[rev-vdW-DF2] the reaction HCHO* → CH2* + O* on Co/Si-terminated CoSi(100) (remark: this method missed its lab check): forward activation barrier from the adsorbed reactant = 0.67 eV, transition-state energy relative to the gas-phase reactant = -0.81 eV
[ωB97M-V/SMD//B3LYP-D4] second intermediate in the aqueous cleavage of the Si-Si bond of SiH(SiH3)2-SiH3 (a cluster model of silicon) by water (helped by ethylenediamine), 3 further explicit waters, etchant at 1 mol/L, associative path; at this point: with the bond broken and a new group on the center: intrinsic atomic orbital partial charge on the central silicon atom = 0.71 e, partial charge on the leaving silicon from intrinsic atomic orbital analysis = -0.30 e, Si-O Wiberg bond order (new bond) = 0.88